{"compound": "amorphous InGaZnO4 of low density (4.75 g/cm³)", "system": "O atom (neighbours In at 2.11 Å (which has 5 O), In at 2.14 Å (6 O), In at 2.17 Å (5 O), In at 2.23 Å (5 O)), defect-free, quenched sample 3, rearranged to a lower form, 1 eV broadening, energy scale calibrated to ZnO's measured peak", "method": "r2SCAN with half a core hole", "remark": "such values missed their lab check; a learned potential made the glass", "photon energy at which the O K-edge absorption cross section first reaches 0.25 Mb [eV]": 531.39, "center of mass of the O K-edge XAS spectrum between 528 and 548 eV [eV]": 538.69, "energy position of peak 1 of 2 in the O K-edge X-ray absorption near-edge structure [eV]": 533.7, "O K-edge absorption peak energy (2nd of 2 peaks) [eV]": 539.1}